Calculated properties

the reaction RhCl(PF3)2* + Si* → Rh(PF3)2* + SiCl* on Rh(211) was studied in rev-vdW-DF2 (remark: this method missed its lab check; a bond is so stretched that an adsorbate may be little more than its pieces; a lower path, on which other bonds change too, may exist; the barrier may be far too high, as the path may not begin at the reactant's lowest pose), where its activation barrier from the separately adsorbed reactants equals 1.61 eV.
the reaction H2O* + Cl* → HCl* + OH* on Mo(321) precovered with 7.2 Cl per nm² (1.11 nm² cell) was studied in r2SCAN+rVV10//rev-vdW-DF2 (remark: the same calculation in rev-vdW-DF2 missed its lab check on clean surfaces' barriers), where its activation barrier from the separately adsorbed reactants equals 0.91 eV and its reverse activation barrier from the separately adsorbed products equals 0.06 eV.
the reaction Ir(EtCp)(chd)* + O* → Ir(chd)* + cyclo[C(CH2CH3)(O)CHCHCHCH]* on Ir(111) precovered with 7.4 O per nm² (1.61 nm² cell, chd: 1,3-cyclohexadiene) was studied in RPBE//rev-vdW-DF2 (remark: includes a transfer of charge that depends on the cell, and is probably overstated; an adsorbed state may be short-lived; the path may rise further; only an estimate, as no saddle converged), where its activation barrier from the separately adsorbed reactants equals 2.29 eV.
Within r2SCAN+rVV10//rev-vdW-DF2, the reaction Al(CH3)2Cl2* + RuCl3* → Ru(CH3)Cl3* + Al(CH3)Cl2* on Al/Ru-terminated RuAl(110) (remark: the same calculation in rev-vdW-DF2 missed its lab check; a bond is so stretched that an adsorbate may be little more than its pieces; close to its periodic image, so may depend on the cell's size; only an estimate, as no saddle converged; the slab's lower magnetic state isn't used) is found to have an activation barrier from the separately adsorbed reactants of 0.01 eV.
Within optB88-vdW//rev-vdW-DF2, the reaction Ru(acac)2(CO)2* + O* → Ru(CH3C(O)CHC(CH2)O)(acac)(CO)2* + OH* on Ru(10-15) (acac: acetylacetonate) (remark: the same calculation in rev-vdW-DF2 missed its lab check; a lower path, on which other bonds change too, may exist; the barrier may be far too high, as the path may not begin at the reactant's lowest pose) is found to have an activation barrier from the separately adsorbed reactants of 1.64 eV.